Calculations on orthorhombic Sr2CoPdO5 in Cmc21, no. 36 with r²SCAN+U yield a c-axis hole effective mass of 5.6 m₀, a mh* (∥ b) of 14 m₀ and an effective mass of holes in the a direction of 21 m₀.